{"formula": "non-crystalline Ga-Zn oxide of metal composition Ga:Zn = 1:1", "case": "Ga atom (bonded to 4 O; 3.86 Å from the defect) at an O vacancy (charge +2; the missing O was bonded to 1 Ga and 3 Zn; nearest metals Ga at 2.1 Å, Zn at 2.7 Å, Zn at 2.8 Å, Zn at 2.9 Å and Ga at 3.2 Å)", "xc": "DFT (r2SCAN)", "remark": "such values missed their lab check; a learned potential made the glass; includes a lasting rearrangement of the glass", "⁷¹Ga QCC (C_Q) [MHz]": -12.9, "η (EFG)": 0.79}
{"formula": "non-crystalline Ga-Zn oxide of metal composition Ga:Zn = 5:1", "case": "Ga atom (bonded to 4 O; 2.87 Å from the defect) at an O vacancy (charge +2; the missing O was bonded to 3 Ga; nearest metals Ga at 1.9 Å, Ga at 2.8 Å, Ga at 2.9 Å, Ga at 3.1 Å and Ga at 3.6 Å)", "xc": "LAK on r2SCAN geometries", "remark": "such values missed their lab check; a learned potential made the glass; includes a lasting rearrangement of the glass", "⁷¹Ga QCC (C_Q) [MHz]": -28.8}
{"formula": "non-crystalline In-Ga oxide of metal composition In:Ga = 1:2", "case": "Ga atom (bonded to 4 O; 3.54 Å from the defect) at interstitial H (charge -1; as a hydroxyl; nearest metals Ga at 2.5 Å, Ga at 2.6 Å, In at 2.9 Å, In at 3.1 Å and Ga at 3.3 Å)", "xc": "DFT (r2SCAN)", "remark": "such values missed their lab check; a learned potential made the glass; it may ionize in a larger cell; metals trap two of the electrons, and in HSE06 such forms are almost never as stable as charge +1", "⁷¹Ga QCC (C_Q) [MHz]": 14.2, "η (EFG)": 0.88}
{"formula": "Ga2O3 (amorphous)", "case": "Ga atom (bonded to 5 O; 3.93 Å from the defect) at interstitial H (charge -1; as H on metal; nearest metals Ga at 1.6 Å, Ga at 2.8 Å, Ga at 2.9 Å, Ga at 3.0 Å and Ga at 3.2 Å)", "xc": "LAK on r2SCAN geometries", "remark": "such values missed their lab check; a learned potential made the glass; usually not the lowest form at this charge", "⁷¹Ga QCC (C_Q) [MHz]": 16.2}